Calculated properties

Ba3MoN4 [Pbca] was studied in r²SCAN, where its elongation of the equilibrium crystal habit equals 1.23, its equilibrium crystal shape (ECS) flatness equals 1.211, its percentage of total facet area from the dominant form in the equilibrium morphology equals 54 %, its weighted surface energy of the Wulff shape equals 0.63 J/m^2 and its E_form (5 nm NP) equals -0.965 eV/atom.
Within r²SCAN, Zr3ON [R-3] is found to have an elongation of the equilibrium crystal habit of 1, an equilibrium crystal shape (ECS) flatness of 1.001, a weighted surface energy of the Wulff shape of 1.84 J/m^2, an E_form (5 nm NP) of -1.743 eV/atom and a sphericity (Wulff construction) of 0.95.
Within r²SCAN, TiAu2 [I4/mmm] is found to have an elongation of the equilibrium crystal habit of 1.23, an equilibrium crystal shape (ECS) flatness of 1, a percentage of total facet area from the dominant form in the equilibrium morphology of 30 %, a weighted surface energy of the Wulff shape of 1.56 J/m^2, an E_form (5 nm NP) of -0.275 eV/atom and a sphericity (Wulff construction) of 0.94.
Within r²SCAN, rock-salt ScN is found to have an elongation of the equilibrium crystal habit of 1, an equilibrium crystal shape (ECS) flatness of 1, a percentage of total facet area from the dominant form in the equilibrium morphology of 100 %, a weighted surface energy of the Wulff shape of 1.364 J/m^2, an E_form (5 nm NP) of -2.036 eV/atom and a sphericity (Wulff construction) of 0.81.
MgNi2O3(O2) [Cmcm] was studied in r²SCAN, where its elongation of the equilibrium crystal habit equals 1.35, its equilibrium crystal shape (ECS) flatness equals 1.468, its percentage of total facet area from the dominant form in the equilibrium morphology equals 37 %, its weighted surface energy of the Wulff shape equals 0.57 J/m^2 and its E_form (5 nm NP) equals -1.145 eV/atom.
Within r2SCAN+rVV10, LaAg4Cd8 [I4/mmm] is found to have an elongation of the equilibrium crystal habit of 1.01, an equilibrium crystal shape (ECS) flatness of 1, a percentage of total facet area from the dominant form in the equilibrium morphology of 23 %, a weighted surface energy of the Wulff shape of 1.062 J/m^2, an E_form (5 nm NP) of -0.013 eV/atom and a sphericity (Wulff construction) of 0.97.
Zr2PS [R3m] was studied in r²SCAN, where its elongation of the equilibrium crystal habit equals 1, its equilibrium crystal shape (ECS) flatness equals 1.118, its percentage of total facet area from the dominant form in the equilibrium morphology equals 81 %, its weighted surface energy of the Wulff shape equals 0.89 J/m^2, its E_form (5 nm NP) equals -1.463 eV/atom and its sphericity (Wulff construction) equals 0.85.
A-site-ordered perovskite YCu3Mn4O12 [Im-3] was studied in r²SCAN, where its elongation of the equilibrium crystal habit equals 1, its equilibrium crystal shape (ECS) flatness equals 1, its weighted surface energy of the Wulff shape equals 1.521 J/m^2, its E_form (5 nm NP) equals -1.811 eV/atom and its sphericity (Wulff construction) equals 0.97.
Within r2SCAN+U, Li2NiO3 [C2/m] is found to have an elongation of the equilibrium crystal habit of 1.04, an equilibrium crystal shape (ECS) flatness of 1.159, a percentage of total facet area from the dominant form in the equilibrium morphology of 50 %, a weighted surface energy of the Wulff shape of 1.26 J/m^2 and an E_form (5 nm NP) of -1.518 eV/atom.
Within r2SCAN+rVV10, Sc4InN3 [P63/mmc] is found to have an elongation of the equilibrium crystal habit of 1.17, an equilibrium crystal shape (ECS) flatness of 1, a percentage of total facet area from the dominant form in the equilibrium morphology of 44 %, a weighted surface energy of the Wulff shape of 1.86 J/m^2, an E_form (5 nm NP) of -1.626 eV/atom and a sphericity (Wulff construction) of 0.93.
Hf5BN4 [I4/m] was studied in r2SCAN+rVV10, where its elongation of the equilibrium crystal habit equals 1.03, its equilibrium crystal shape (ECS) flatness equals 1, its weighted surface energy of the Wulff shape equals 2.09 J/m^2, its E_form (5 nm NP) equals -1.567 eV/atom and its sphericity (Wulff construction) equals 0.84.
ZrMnIr [Imma] was studied in r²SCAN, where its elongation of the equilibrium crystal habit equals 1.01, its equilibrium crystal shape (ECS) flatness equals 1.06, its percentage of total facet area from the dominant form in the equilibrium morphology equals 28 %, its weighted surface energy of the Wulff shape equals 2.231 J/m^2, its E_form (5 nm NP) equals -0.426 eV/atom and its sphericity (Wulff construction) equals 0.97.
Within r²SCAN, Ca2ScO3 [Immm] is found to have an elongation of the equilibrium crystal habit of 1.06, an equilibrium crystal shape (ECS) flatness of 1.06, a percentage of total facet area from the dominant form in the equilibrium morphology of 28 %, a weighted surface energy of the Wulff shape of 0.754 J/m^2, an E_form (5 nm NP) of -3.055 eV/atom and a sphericity (Wulff construction) of 0.90.
Within r²SCAN, InGaSnO5 [P2/m] is found to have an elongation of the equilibrium crystal habit of 1.13, an equilibrium crystal shape (ECS) flatness of 1.37, a percentage of total facet area from the dominant form in the equilibrium morphology of 19 %, a weighted surface energy of the Wulff shape of 1.26 J/m^2, an E_form (5 nm NP) of -1.785 eV/atom and a sphericity (Wulff construction) of 0.908.
Within r²SCAN, CeB2C [R-3m] is found to have an elongation of the equilibrium crystal habit of 1, an equilibrium crystal shape (ECS) flatness of 1.23, a percentage of total facet area from the dominant form in the equilibrium morphology of 46 %, a weighted surface energy of the Wulff shape of 1.66 J/m^2, an E_form (5 nm NP) of -0.439 eV/atom and a sphericity (Wulff construction) of 0.92.
TiCr3Ge2C2 [P3m1] was studied in r²SCAN, where its elongation of the equilibrium crystal habit equals 1.19, its equilibrium crystal shape (ECS) flatness equals 1, its percentage of total facet area from the dominant form in the equilibrium morphology equals 34 %, its weighted surface energy of the Wulff shape equals 1.85 J/m^2, its E_form (5 nm NP) equals -0.073 eV/atom and its sphericity (Wulff construction) equals 0.93.
HfSiO4 [I41/amd] was studied in r2SCAN+rVV10, where its elongation of the equilibrium crystal habit equals 1.38, its equilibrium crystal shape (ECS) flatness equals 1, its percentage of total facet area from the dominant form in the equilibrium morphology equals 50 %, its weighted surface energy of the Wulff shape equals 1.65 J/m^2, its E_form (5 nm NP) equals -3.363 eV/atom and its sphericity (Wulff construction) equals 0.90.
Within r2SCAN+rVV10, La5V3O7S6 [Pmmn] is found to have an elongation of the equilibrium crystal habit of 1.22, an equilibrium crystal shape (ECS) flatness of 1.03, a percentage of total facet area from the dominant form in the equilibrium morphology of 24 %, a weighted surface energy of the Wulff shape of 1.02 J/m^2, an E_form (5 nm NP) of -2.712 eV/atom and a sphericity (Wulff construction) of 0.95.
Within r2SCAN+rVV10, PrAuGa3 [I4mm] is found to have an elongation of the equilibrium crystal habit of 1.2, an equilibrium crystal shape (ECS) flatness of 1, a weighted surface energy of the Wulff shape of 1.22 J/m^2, an E_form (5 nm NP) of -0.501 eV/atom, a sphericity (Wulff construction) of 0.93 and a contribution of {001} to the surface area of the equilibrium crystal shape (ECS) of 0.8 %.
Within r2SCAN+rVV10, La4Mg3Sn [R-3m] is found to have an elongation of the equilibrium crystal habit of 1.04, an equilibrium crystal shape (ECS) flatness of 1, a percentage of total facet area from the dominant form in the equilibrium morphology of 38 %, a weighted surface energy of the Wulff shape of 0.954 J/m^2, an E_form (5 nm NP) of -0.091 eV/atom and a sphericity (Wulff construction) of 0.95.
Within r2SCAN+rVV10, CaCuO2 [P4/mmm] is found to have an elongation of the equilibrium crystal habit of 1, an equilibrium crystal shape (ECS) flatness of 1.34, a percentage of total facet area from the dominant form in the equilibrium morphology of 30 %, a weighted surface energy of the Wulff shape of 1.47 J/m^2, an E_form (5 nm NP) of -1.922 eV/atom and a sphericity (Wulff construction) of 0.95.
Within r2SCAN+rVV10, Pd4Al [P213] is found to have an elongation of the equilibrium crystal habit of 1, an equilibrium crystal shape (ECS) flatness of 1, a weighted surface energy of the Wulff shape of 1.97 J/m^2, an E_form (5 nm NP) of -0.296 eV/atom and a sphericity (Wulff construction) of 0.99.
Within r²SCAN, MnZnGe [P4/nmm] is found to have an elongation of the equilibrium crystal habit of 1, an equilibrium crystal shape (ECS) flatness of 1.05, a percentage of total facet area from the dominant form in the equilibrium morphology of 41 %, a weighted surface energy of the Wulff shape of 0.99 J/m^2, an E_form (5 nm NP) of 0.047 eV/atom and a sphericity (Wulff construction) of 0.94.
Within r2SCAN+rVV10, Na2Au3Bi5 [Cmc21] is found to have an elongation of the equilibrium crystal habit of 1.01, an equilibrium crystal shape (ECS) flatness of 1.019, a percentage of total facet area from the dominant form in the equilibrium morphology of 17 %, a weighted surface energy of the Wulff shape of 0.49 J/m^2, an E_form (5 nm NP) of -0.033 eV/atom and a sphericity (Wulff construction) of 0.97.